{"formula": "MgCoGe (magnesium cobalt germanide)", "sg": "P4/nmm", "case": "Ir_{Co}, sublattice concentration 1/8", "xc": "AM05", "density of electronic states g(E) within roughly 0.4 eV on either side of the Fermi level [states/eV per atom]": 0.589}
{"formula": "VMo2S4 (vanadium molybdenum sulfide)", "sg": "P-1", "case": "W_{Mo}, sublattice concentration 1/8", "xc": "EV93", "remark": "doubtful: the cells may differ in a second way, such as a distortion that only some of them made, so their differences needn't come from the stated change", "density of electronic states g(E) within roughly 0.4 eV on either side of the Fermi level [states/eV per atom]": 0.403, "largest atomic spin magnetic moment [Bohr magnetons]": 1.861}
{"formula": "Hf2Ir6B (hafnium iridium boride)", "sg": "Fm-3m", "xc": "mBEEF", "density of electronic states g(E) within roughly 0.4 eV on either side of the Fermi level [states/eV per atom]": 0.334}
{"formula": "Ir3Ni", "sg": "Pmmm", "case": "neutral Ni vacancy, 32-atom cell", "xc": "TM", "density of electronic states g(E) within roughly 0.4 eV on either side of the Fermi level [states/eV per atom]": 1.140}